Simulation summary

At the hybrid DFT (HSE06) level, monoclinic ordered InP$_{0.8}$Sb$_{0.2}$ (#8) (+3% uniaxial strain parallel to [100]) shows a calculated lowest direct bandgap of 0.540 eV, an E(ε) − E(0) of 7.546 meV/atom and a uniaxial stress (tension positive) of 2.949 GPa.
According to HSE06+D3(BJ), triclinic AlBr$_{2}$I (#2) (P = 2 GPa) has a calculated lowest direct bandgap of 4.692 eV.